Within HSE, NeTl2Ca3O4 (R-3m) is found to have a calculated VBM–CBM gap of 2.74 eV.